Calculated properties

K2MgZnF6 (Fm-3m) | HSE | calculated minimum direct band gap: 8.27 eV
tetragonal Ga₂MoO₆ (P4₂/mnm, No. 136) | HSE | calculated minimum direct band gap: 2.00 eV